[DFT (PBEsol)] AgC₂KMo₂ [#187], Pt-for-Ag substitution (Pt_Ag), 1/4 substitution (remark: doubtful: it includes the strain energy of another functional's geometry): substitution energy = -0.78 eV
[DFT (PBE)] CoMnSb₄ (110) [#10], thickness t = 5.7 Å: density of states within about 0.2 eV of the Fermi level = 0.429 states/eV per atom, spin polarisation near the Fermi level = -25.91 %, largest spin moment on one atom = 0.467 μB
[MACE-MPA-0 (machine-learned potential)] ordered Hf₀.₇₅Zr₀.₂₅O₂ [#111], neutral vacancy on the Zr sublattice (V_Zr), pure-element reservoirs, 48-atom supercell: formation energy = 13.40 eV
[DFT-LDA] Hf3ZrSe8 [P-3m1], I substituting for Se (site 3 of 4), 1 in 24 (remark: doubtful): net spin moment of the cell = 0.007 μB, largest spin moment on one atom = 0.001 μB
[r²SCAN+rVV10] HfTi4N5 [Immm], (001) surface, 15.1 Å film (remark: doubtful: it includes the strain energy of another functional's geometry): surface energy = 3.26 J/m2
[DFT (PBE)] B₂FeNi (100) [#31], thickness t = 6.1 Å (remark: doubtful): density of states within about 0.2 eV of the Fermi level = 0.532 states/eV per atom
[DFT (PBEsol)] Al₆CuNi₅ (010) [#65], thickness t = 6.1 Å: mean distance to the nearest neighbour = 2.443 Å, distance between the film's outermost nuclei = 4.290 Å, shortest distance between two atoms = 2.383 Å
[PBE0@PBE] ordered AlAs₀.₅Sb₀.₅ [#156]: computed band gap = 1.57 eV